## CsPbBr2Cl (P4/mmm), ε_biax = +1.6% in the (100) plane
SevenNet-0+D3(BJ) (machine-learned potential) results
E(ε) − E(0): 3.382 meV per atom
⟨σ_∥⟩ (tension positive): 0.819 GPa

## Mg2Zn3O5 (Imm2), +3.6% biaxial strain in the (010) plane
DFT (PBEsol) results
E(ε) − E(0): 21.14 meV per atom
⟨σ_∥⟩ (tension positive): 8.059 GPa

## In6TeSe2S3 (Cm), uniaxial [100] strain of -1.2%
DFT (LDA) results
remark: doubtful: it includes the strain energy of another functional's geometry
E(ε) − E(0): -1.030 meV per atom

## ordered ZnSe0.5Te0.5 (R3m), ε_biax = +0.5% in the (0001) plane
DFT (PBEsol) results
E(ε) − E(0): 0.346 meV per atom
⟨σ_∥⟩ (tension positive): 0.552 GPa

## ordered Cd0.4Zn0.6S0.6Te0.4 (R3m), ε_biax = +0.5% in the (11-20) plane
CHGNet 0.3.0+D3(BJ) (machine-learned potential) results
E(ε) − E(0): 0.127 meV per atom
⟨σ_∥⟩ (tension positive): 0.200 GPa

## Sr4CuCoN4 (C2/m), ε_biax = +1% in the (001) plane
DFT (PBEsol) results
E(ε) − E(0): 1.388 meV per atom

## ordered YSc0.5In0.5N2 (Cm), uniaxial [100] strain of -0.75%
PET-OMAD-S (machine-learned potential) results
E(ε) − E(0): 0.649 meV per atom
uniaxial tensile stress (negative in compression): -2.095 GPa

## ordered GaAs0.75Sb0.25 (Cm), ε_biax = +1.5% in the (001) plane
GFN1-xTB (tight binding) results
E(ε) − E(0): 3.162 meV per atom
⟨σ_∥⟩ (tension positive): 1.299 GPa

## Hf8N5 (P-4m2), under uniaxial strain of +3.6% in the [001] direction, other dimensions fixed
DFT (r2SCAN) results
remark: doubtful
E(ε) − E(0): 18.32 meV per atom

## ordered InSb0.25P0.75 (P-43m), ε_biax = +1.6% in the (001) plane
DFT (LDA) results
E(ε) − E(0): 3.224 meV per atom
⟨σ_∥⟩ (tension positive): 1.232 GPa

## HfTiSe2Te2 (P3m1), -0.5% biaxial strain in the (0001) plane
PBE+D3(BJ) results
E(ε) − E(0): 0.554 meV per atom
⟨σ_∥⟩ (tension positive): -0.561 GPa

## molybdenum(IV) telluride (MoTe2), 2D form, in-plane uniaxial ε = +1.5%, ⊥ shortest lattice translation
DFT (LDA) results
E(ε) − E(0): 2.151 meV per atom
uniaxial membrane stress (negative in compression): 1.307 N/m

## K2Na3Ag3Se4 (Cm), +2% biaxial strain in the (001) plane
DFT (PBE) results
E(ε) − E(0): 2.851 meV per atom
⟨σ_∥⟩ (tension positive): 0.816 GPa

## ferroelectric lithium metatantalate (R3c), under uniaxial strain of +2% in the [11-20] direction, other dimensions fixed
DFT (PBEsol) results
E(ε) − E(0): 2.659 meV per atom
uniaxial tensile stress (negative in compression): 4.517 GPa

## HfTiB2 (Pmc21), -3% biaxial strain in the (001) plane
PET-OMat-S (machine-learned potential) results
E(ε) − E(0): 32.27 meV per atom
⟨σ_∥⟩ (tension positive): -15.36 GPa

## ZnSnCSe (I2_12_12_1), uniaxial [010] strain of +1.5%
PBEsol+U results
E(ε) − E(0): 0.899 meV per atom
uniaxial tensile stress (negative in compression): 1.054 GPa